Calculated properties

| compound | space group | case | method | calculated minimum vertical band gap [eV] |
|---|---|---|---|---|
| Si3GeN4SeO | P1 | +1.5% biaxial strain in (100), no Poisson relaxation | PBE0@PBE | 5.690 |